bare Ru(0001) vs. a-HfO2 (6.7 OH/nm²), initial uptake of tetrakis(dimethylamido)hafnium after the inhibitor iodoethane (100 Pa; a layer with a one-molecule gap in each cell wherever it stays), 10 Pa precursor partial pressure | transition-state theory on optB88-vdW//r2SCAN+rVV10 (no better than guessing on published processes) (remark: r2SCAN+rVV10 missed its lab check on sticking probabilities; first steps on ideal surfaces, not a film's selectivity; one patch of a glass that a learned potential made; this approach missed its lab check on selectivity; uptake on HfO2 may be too low; uptake on Ru(0001) may be too high) | log10(R_Ru(0001)/R_HfO2) for uptake at 150 °C -2.5 | log10(R_Ru(0001)/R_HfO2) for uptake at 250 °C -4.1
SiF4 on wurtzite-type ZnO(10-10) bearing 3.0 singly coordinated OH, 3.0 bridging OH and 3.0 molecular H2O per nm², adsorbed as the whole molecule, 0.75 per square nanometre | r2SCAN+rVV10 (remark: not checked against measurements) | electronic adsorption energy ΔE_ads, exothermic negative -0.97 eV